Computed values

Calculations on monoclinic (P21/c) Hf0.5Zr0.5O2 with La on 12.5% of the cation sites and compensating vacancies on 3.12% of the O sites (clamped to the polar phase's (001) plane at +2% biaxial strain, in its own lowest orientation, one quasi-random Hf14Zr14La4O62 cell) with HSE06 on r2SCAN+rVV10 geometries (remark: not checked against measurements; the polar phase is strongly distorted) yield a highest occupied electronic level measured from that of the polar Pca2_1 film, with energies lined up at the anions of 0.01 eV and a lowest unoccupied level relative to that of the polar Pca21 film, aligned at the anions of -0.04 eV.
With HSE06 on r2SCAN+rVV10 geometries, we obtain for the polar Pca2₁ phase of HfO<sub>2</sub> doped with N on 3.12% of anion sites and compensated by vacancies on 1.56% of O sites (epitaxially constrained to the polar phase's 0% biaxially strained (001) plane, in its own most stable orientation, Hf<sub>32</sub>O<sub>61</sub>N<sub>2</sub> cell) (remark: not checked against measurements) a highest occupied electronic level measured from that of the polar Pca2_1 film, with energies lined up at the anions of 0.00 eV and a lowest unoccupied level relative to that of the polar Pca21 film, aligned at the anions of 0.00 eV.
With HSE06 on r2SCAN+rVV10 geometries, we obtain for the P21/c monoclinic phase of Hf<sub>0.5</sub>Zr<sub>0.5</sub>O<sub>2</sub> with Sr dopants at 6.25% of cation sites and charge-neutralizing O vacancies at 3.12% of sites (epitaxially strained to the (001) plane of the polar phase at -2% biaxial strain, in its own lowest-energy orientation, single Hf<sub>15</sub>Zr<sub>15</sub>Sr<sub>2</sub>O<sub>62</sub> SQS) (remark: not checked against measurements) a highest occupied electronic level measured from that of the polar Pca2_1 film, with energies lined up at the anions of -0.06 eV and a lowest unoccupied level relative to that of the polar Pca21 film, aligned at the anions of 0.12 eV.